Relaxed structures from a DFT study of a free-standing (10-10) film of 6 cation layers cut from α (corundum, R-3c) Ga2O3; indexed on a 5.0 × 5.0 × 13.4 Å cell, bare

They can include metastable forms, forms that only their symmetry keeps from distorting, and reference structures, such as a clean host or a free molecule. Many lattices were held, and may come from another functional. Learned potentials proposed many of the starting structures, and made any amorphous part.

A film (24 Ga and 36 O atoms), relaxed in r2SCAN+rVV10:
60
Lattice="4.9907 0 0 0 13.4373 0 0 0 23.5" pbc="T T F"
O 2.513 6.704 7.018
O 2.472 13.422 7.019
Ga 2.453 1.562 7.927
O 3.102 3.409 7.884
Ga 2.536 8.281 7.927
O 1.888 10.127 7.884
Ga 2.345 5.218 8.052
Ga 2.644 11.936 8.053
O 0.688 1.842 8.455
O 4.302 8.56 8.455
O 0.59 5.042 8.682
O 4.399 11.761 8.682
Ga 4.684 3.385 8.965
Ga 0.305 10.103 8.965
Ga 0.142 0.104 9.513
O 3.431 1.089 9.495
Ga 4.849 6.822 9.513
O 1.559 7.808 9.495
O 3.24 5.655 9.647
O 1.75 12.374 9.648
O 3.991 3.39 10.74
O 1 10.108 10.74
O 0.905 1.056 10.97
Ga 2.63 1.875 11.015
O 4.085 7.775 10.97
Ga 2.361 8.594 11.015
Ga 2.504 5.032 11.257
Ga 2.487 11.752 11.257
O 0.717 5.607 11.55
O 4.274 12.325 11.55
O 1.778 3.354 11.949
O 3.212 10.073 11.949
Ga 4.983 3.928 12.243
Ga 0.008 10.647 12.243
Ga 0.135 0.366 12.486
O 3.4 1.185 12.53
Ga 4.857 7.085 12.485
O 1.591 7.903 12.53
O 3.497 5.57 12.76
O 1.495 12.289 12.76
O 4.248 3.304 13.853
O 0.744 10.023 13.852
O 0.937 1.152 14.005
Ga 2.639 2.138 13.988
O 4.054 7.871 14.005
Ga 2.353 8.857 13.988
Ga 2.802 5.578 14.535
Ga 2.189 12.297 14.535
O 1.906 3.919 14.816
O 3.086 10.638 14.817
O 3.185 0.402 15.047
O 1.807 7.12 15.046
Ga 0.151 3.744 15.447
Ga 4.841 10.463 15.447
Ga 4.951 0.68 15.574
O 4.385 5.553 15.617
Ga 0.042 7.399 15.573
O 0.607 12.271 15.616
O 4.975 2.257 16.482
O 0.022 8.976 16.481
